Calculated properties

| Compound | Space group | Functional | Energy offset between the first and second valence bands [eV] |
|---|---|---|---|
| Sr2Ca(BO3)2 | R-3m | r²SCAN | 0.15 |